DFT results

Calculations on a neutral O vacancy (site 2 of 4) in GaNbO4 (Pmc21) (24-atom cell) with PBE0@PBE yield a calculated gap between filled and empty levels of 2.474 eV. Calculations on AsSe$_{15}$Sn$_4$Ti$_4$ (P3m1, trigonal) with DFT (LDA) yield a calculated gap between filled and empty levels of 0.000 eV. With DFT-PBE, we obtain for a neutral Sb-on-Al antisite in GaAlSb2 (R3m) (28-atom cell) a calculated gap between filled and empty levels of 0.000 eV. Calculations on P$_{\mathrm{Ge}}$ (site 1 of 6) in Ge$_6$Si$_5$Sn (P3m1, trigonal) (1 of 24 replaced) with DFT-PBEsol yield a calculated gap between filled and empty levels of 0.000 eV. Calculations on N$_{\mathrm{O}}$ (3-fold site) in high-temperature clinoenstatite (MgO$_3$Si) (N doping level: 4.17%) with HSE06@PBE yield a calculated gap between filled and empty levels of 3.131 eV, a net spin moment of the cell of 1 μB and a largest spin moment on one atom of 0.284 μB. Calculations on neutral Se$_{\mathrm{Sb}}$ (site 3 of 3) in BiSb$_3$Se$_2$Te$_4$ (Cm, monoclinic) (supercell of 30 atoms) with PBE+D3(BJ) yield a calculated gap between filled and empty levels of 0.000 eV. With WC, we obtain for ordered Hg$_{0.75}$Zn$_{0.25}$Se$_{0.5}$Te$_{0.5}$ (P1, triclinic) a calculated gap between filled and empty levels of 0.000 eV. With DFT-PBE, we obtain for neutral Va$_{\mathrm{S}}$ in SSeSn (Imma, orthorhombic) (supercell of 24 atoms) a calculated gap between filled and empty levels of 0.000 eV. Calculations on orthorhombic Ca$_2$Si with DFT (LDA) yield a calculated gap between filled and empty levels of 0.104 eV. Calculations on neutral As$_{\mathrm{Zn}}$ in chalcopyrite As$_2$SiZn (supercell of 32 atoms) with DFT-PBEsol yield a calculated gap between filled and empty levels of 0.000 eV. With DFT-PBEsol, we obtain for neutral Si$_{\mathrm{Sn}}$ (site 2 of 5) in SiSn$_5$ (P$\bar{3}$m1, trigonal) (supercell of 36 atoms) a calculated gap between filled and empty levels of 0.000 eV. With HSE06@PBE, we obtain for GeS$_4$Sb$_2$ (R3m, rhombohedral) a calculated gap between filled and empty levels of 0.115 eV. With PBE+D3(BJ), we obtain for Ge$_{\mathrm{Ga}}$ (site 5 of 8) in ordered GaP$_{0.125}$As$_{0.875}$ (Pm, monoclinic) (Ge doping level: 12.5%) a calculated gap between filled and empty levels of 0.000 eV. With DFT-PBE, we obtain for Mg substituting for Sc (site 3 of 3) in Sc7AlN8 (Cmmm) (1 in 14) a calculated gap between filled and empty levels of 0.000 eV. With DFT-PBEsol, we obtain for As$_{\mathrm{Ge}}$ (site 6 of 7) in ordered Si$_{0.125}$Ge$_{0.875}$ (P3m1, trigonal) (1 of 63 replaced) a calculated gap between filled and empty levels of 0.000 eV. With DFT-PBE, we obtain for Rh substituting for Pt in PtAs2 (Pa-3) (1 in 8) a calculated gap between filled and empty levels of 0.000 eV. With DFT-PBEsol, we obtain for Ge substituting for Al (site 1 of 3) in InAlPAs (Pmm2) (1 in 6) a calculated gap between filled and empty levels of 0.000 eV and a calculated widest gap near the Fermi level of 0.205 eV. With PBE0, we obtain for As$_{\mathrm{S}}$ (site 3 of 3) in Lu$_4$OS$_5$ (C2, monoclinic) (As doping level: 20%) a calculated gap between filled and empty levels of 1.601 eV, a net spin moment of the cell of 1 μB and a largest spin moment on one atom of 0.404 μB. Calculations on Bi$_{\mathrm{Ge}}$ in ordered Ge$_{0.5}$Si$_{0.5}$O$_2$ (Cmmm, orthorhombic) (1 of 4 replaced) with HSE03 yield a calculated gap between filled and empty levels of 0.000 eV. With HSE06@PBE, we obtain for neutral S$_{\mathrm{Cd}}$ in alpha-CdO$_4$S (supercell of 24 atoms) a calculated gap between filled and empty levels of 2.002 eV, a net spin moment of the cell of 2 μB and a largest spin moment on one atom of 0.875 μB. With DFT (LDA), we obtain for CsI3 (Pnma) a calculated gap between filled and empty levels of 1.785 eV. With DFT-PBEsol, we obtain for S$_5$Ta$_2$ (Pmmn, orthorhombic) (remark: doubtful) a calculated gap between filled and empty levels of 0.641 eV. Calculations on Sn$_{\mathrm{In}}$ (site 3 of 5) in As$_4$GaIn$_5$P$_2$ (Pm, monoclinic) (1 of 10 replaced) with DFT-PBE yield a calculated gap between filled and empty levels of 0.000 eV. Calculations on Re substituting for Mo in WMoS3Se (P3m1) (1 in 4) with DFT-PBE yield a calculated gap between filled and empty levels of 0.000 eV.